First-principles data

r2SCAN+U gives v_O[0] in rhodonite (manganese(II) metasilicate) (2i, frac. coords. 0.19 0.45 0.9, μ_O at the O-rich limit) a defect formation energy of 5.5 eV.
r²SCAN gives v_Ge[0] in Sn₃Ge in P4̄m2 (germanium-rich environment) a defect formation energy of 1.7 eV.
r²SCAN predicts that a neutral Si vacancy in Zr4Co4Si7 in I4/mmm (site 8i at 0.41 0 0, Si-rich) has a defect formation energy of 2.0 eV.
r²SCAN predicts that v_Pd[0] in LaPd₅ in P6/mmm (2c site (1/3, 2/3, 0), Pd-rich conditions) has a defect formation energy of 0.9 eV.
r²SCAN gives v_N[0] in wurtzite-derived magnesium germanium nitride (under N-rich growth conditions, 4a site at x = 0.1, y = 0.14, z = 0.41) a defect formation energy of 3.5 eV.
r2SCAN+rVV10 gives v_Ga[0] in Ca₂PdGa in R3m (gallium-rich environment) a defect formation energy of 1.4 eV.
r²SCAN predicts that v_Sr[0] in brownmillerite Sr₂ScGaO₅ (strontium-rich environment) has a defect formation energy of 8.5 eV.
r²SCAN predicts that v_N[0] in Ca₄In₂N in I4₁/amd (nitrogen-rich environment) has a defect formation energy of 3.1 eV.
r2SCAN+rVV10 predicts that v_Au[0] in CsAuO in I4/mmm (gold-rich environment) has a defect formation energy of 1.2 eV.
r²SCAN gives v_P[0] in NbNi₄P₁₆ in C2/c (Wyckoff position 8f (0.21, 0.44, 0.05), in the P-rich limit) a defect formation energy of 0.8 eV.
r²SCAN gives v_Sn[0] in ZrNi₄Sn in F4̄3m (tin-rich environment) a defect formation energy of 1.1 eV.
r²SCAN predicts that v_F[0] in BaAgZr₂F₁₁ in I4₁/a (Wyckoff position 16f (0.07, 0.04, 0.17), in the F-rich limit) has a defect formation energy of 5.4 eV.
r2SCAN+U predicts that v_H[0] in ferric phosphite (Fe₂(HPO₃)₃) in P6₃/m (hydrogen-rich environment) has a defect formation energy of 0.8 eV.
r²SCAN gives v_Ce[0] in CeIr₂B₂ in Fddd (cerium-rich environment) a defect formation energy of 3.3 eV.
r2SCAN+rVV10 predicts that v_Bi[0] in BiIn₂S₄ in P4/nnc (bismuth-rich environment) has a defect formation energy of 2.5 eV.
r2SCAN+U predicts that Va_F[0] in YVF₇ in P2₁/c (4e site (0.04, 0.74, 0.95), under F-rich conditions) has a defect formation energy of 3.5 eV.
r²SCAN gives v_O[0] in β′-gadolinium molybdate (4c site (0.16, 0.16, 0.43), under O-rich conditions) a defect formation energy of 5.1 eV.
r²SCAN predicts that a neutral S vacancy in NiCr2S4 in C2/m (site 4i at 0.37 0 0.02, S-rich) has a defect formation energy of 2.7 eV.
r²SCAN predicts that v_Ba[0] in barium zirconium oxide (BaZrO₃) in I4/mcm (barium-rich environment) has a defect formation energy of 9.4 eV.
r2SCAN+rVV10 gives a neutral Ga vacancy in InGa3As4 in P-43m (Ga-rich) a defect formation energy of 3.5 eV.
r²SCAN predicts that v_Ga[0] in Ga₈As₇P in F4̄3m (16e site (0.13, 0.13, 0.13), under Ga-rich conditions) has a defect formation energy of 3.7 eV.
r2SCAN+U predicts that v_Fe[0] in dicalcium ferrite (Ca₂Fe₂O₅) in Pnma (under Fe-rich growth conditions, 4a site at x = 0, y = 0, z = 0) has a defect formation energy of 5.7 eV.
r2SCAN+rVV10 gives v_In[0] in InAl₃Sb₄ in P4̄3m (indium-rich environment) a defect formation energy of 3.0 eV.
r²SCAN gives v_Bi[0] in Sr₂Bi₂Ti₂OF₂ in I4/mmm (bismuth-rich environment) a defect formation energy of 2.3 eV.
r²SCAN gives a neutral F vacancy in BaCuTeF in P4/nmm (F-rich) a defect formation energy of 6.5 eV.
r²SCAN gives v_Au[0] in Y₂Au₂Pb in P4₂/mnm (gold-rich environment) a defect formation energy of 1.6 eV.
r²SCAN predicts that v_Zr[0] in ZrTi₇N₈ in Fm3̄m (zirconium-rich environment) has a defect formation energy of 2.5 eV.
r2SCAN+rVV10 gives v_S[0] in Ba₂BiInS₅ in Cmc2₁ (under S-rich growth conditions, 4a site at x = 0, y = 0.5, z = 0.91) a defect formation energy of 2.4 eV.
r2SCAN+rVV10 predicts that v_Zn[0] in MgZnTeSe in R3m (zinc-rich environment) has a defect formation energy of 3.0 eV.
r²SCAN predicts that v_Sc[0] in ScNi₂Si₂ in I4/mmm (scandium-rich environment) has a defect formation energy of 4.3 eV.
r²SCAN predicts that v_Ge[0] in Ca₁₀Al₆Ge₉ in R3̄m (Wyckoff site 18h, x = 0.11, y = 0.89, z = 0.4, germanium-rich growth) has a defect formation energy of 2.2 eV.
r²SCAN gives v_In[0] in B2 PdIn (indium-rich environment) (remark: ends as Pd on In's site beside a vacancy of Pd) a defect formation energy of 0.9 eV.